DFT results

compound, space group, case, method, remark, result
luzonite-type Ga3AlAs4, -, "Cu replacing Al, an ordered alloy", HSE06 hybrid DFT, this method missed its lab check, upper limit of the stable charge-state range 0.00 e; q_min (lowest stable charge state) -2 e
HfZrO4, Cmmm, Pd on Zr's site, DD-RSH-CAM, a further charge may be stable, upper limit of the stable charge-state range 0.00 e; q_min (lowest stable charge state) -4 e
Ga3AlP4, P-43m, "Ba replacing Ga, an ordered alloy", HSE06 hybrid DFT, not checked against measurements, upper limit of the stable charge-state range 1 e; q_min (lowest stable charge state) -1 e
zinc-blende ZnS, -, Na replacing Zn, HSE06 hybrid DFT, not checked against measurements, upper limit of the stable charge-state range 0.00 e; q_min (lowest stable charge state) -1 e
InAl7N8, Cm, "Re on In's site, an ordered alloy", r2SCAN with HSE06 band edges, a charge may not be stable, upper limit of the stable charge-state range 4 e
paraguanajuatite (dibismuth triselenide), -, N at an interstitial site, r2SCAN+rVV10 with HSE06 band edges, a lower state may be missing; a charge may not be stable; a further charge may be stable; this method missed its lab check, upper limit of the stable charge-state range 2 e
ferroelectric lithium metatantalate, -, Ba replacing Li, HSE06 hybrid DFT, a lower state may be missing; a further charge may be stable; this method missed its lab check, upper limit of the stable charge-state range 1 e; q_min (lowest stable charge state) 0.00 e
α-Ga2O3, R-3c, interstitial Pd, HSE06 hybrid DFT, a further charge may be stable; a lower state may be missing; the guest may have taken a host atom's site; this method missed its lab check, upper limit of the stable charge-state range 4 e
InAl3As4, P-43m, "interstitial N, an ordered alloy", r2SCAN with HSE06 band edges, a lower state may be missing, upper limit of the stable charge-state range 1 e; q_min (lowest stable charge state) -3 e
tetragonal hafnium(IV) oxide, -, Rh replacing Hf, r2SCAN with HSE06 band edges, a further charge may be stable, upper limit of the stable charge-state range 4 e; q_min (lowest stable charge state) -3 e
wurtzite beryllium monoxide, -, Ir replacing Be, DD-RSH-CAM, a further charge may be stable, upper limit of the stable charge-state range 3 e; q_min (lowest stable charge state) -5 e
rhombohedral dibismuth tritelluride, -, Mg at an interstitial site, r2SCAN+rVV10 with HSE06 band edges, a further charge may be stable; a lower state may be missing; this method missed its lab check, upper limit of the stable charge-state range 2 e; q_min (lowest stable charge state) 0.00 e
rhombohedral BaTiO3, R3m, Ca on Ti's site, HSE06 hybrid DFT, a further charge may be stable, upper limit of the stable charge-state range 0.00 e; q_min (lowest stable charge state) -2 e
W-site P in free-standing 2H-WS2 single layer, -, -, HSE06 hybrid DFT, -, largest stable q (signed) 1 e; q_min (stable charge states) -1 e
silicon carbodiimide nitride, Aea2, W replacing Si, HSE06 hybrid DFT, -, upper limit of the stable charge-state range 2 e
rhombohedral perovskite lanthanum aluminium oxide, -, Zr replacing La, HSE06 hybrid DFT, this method missed its lab check, upper limit of the stable charge-state range 1 e
In4AsP3, P-43m, "I replacing P, an ordered alloy", DD-RSH-CAM, a further charge may be stable, upper limit of the stable charge-state range 2 e; q_min (lowest stable charge state) 0.00 e
cubic boron monophosphide, -, Nb replacing B, DD-RSH-CAM, -, upper limit of the stable charge-state range 2 e; q_min (lowest stable charge state) 0.00 e
tungstia, P21/c, Rh replacing W, r2SCAN with HSE06 band edges, a further charge may be stable, upper limit of the stable charge-state range 3 e; q_min (lowest stable charge state) -3 e
wurtzite cadmium(II) selenide, P63mc, Rh replacing Cd, r2SCAN+rVV10 with HSE06 band edges, a charge may not be stable, upper limit of the stable charge-state range 2 e
2H-MoTe2, P63/mmc, interstitial K, HSE06 hybrid DFT, a lower state may be missing; this method missed its lab check, upper limit of the stable charge-state range 1 e; q_min (lowest stable charge state) 0.00 e
zinc-blende indium monoantimonide, -, Br replacing Sb, r2SCAN+rVV10 with HSE06 band edges, this method missed its lab check, upper limit of the stable charge-state range 2 e; q_min (lowest stable charge state) 0.00 e
monoclinic zirconium(IV) oxide, P21/c, Ar at an interstitial site, DD-RSH-CAM, the carriers may be the host's own; a lower state may be missing; a further charge may be stable; this method missed its lab check, upper limit of the stable charge-state range 2 e
Al4Sb3As, P-43m, "Te replacing As, an ordered alloy", HSE06 hybrid DFT, a further charge may be stable; this method missed its lab check, upper limit of the stable charge-state range 1 e; q_min (lowest stable charge state) 0.00 e
MgZnO2, Pmc21, "W on Zn's site, an ordered alloy", HSE06 hybrid DFT, a further charge may be stable, upper limit of the stable charge-state range 4 e; q_min (lowest stable charge state) 0.00 e
inverse spinel dizinc stannate, P4122, As at an interstitial site, DD-RSH-CAM, a lower state may be missing; the guest may have taken a host atom's site; this method missed its lab check, upper limit of the stable charge-state range 5 e
w-indium mononitride, -, Li replacing In, DD-RSH-CAM, this method missed its lab check, upper limit of the stable charge-state range 2 e; q_min (lowest stable charge state) 0.00 e
InAl3P4, P-43m, "Sb on Al's site, an ordered alloy", HSE06 hybrid DFT, -, upper limit of the stable charge-state range 2 e
GaAl3P4, P-43m, "Si replacing Al, an ordered alloy", DD-RSH-CAM, this method missed its lab check, upper limit of the stable charge-state range 1 e; q_min (lowest stable charge state) 0.00 e
ferroelectric LiNbO3, R3c, Pb on Li's site, r2SCAN with HSE06 band edges, a further charge may be stable, upper limit of the stable charge-state range 3 e; q_min (lowest stable charge state) 1 e
α-TeO2, P41212, Mn on Te's site, DD-RSH-CAM, a charge may not be stable; this method missed its lab check, upper limit of the stable charge-state range 3 e
InAlP2, P-4m2, Ni replacing Al, DD-RSH-CAM, this method missed its lab check, upper limit of the stable charge-state range 0.00 e; q_min (lowest stable charge state) -1 e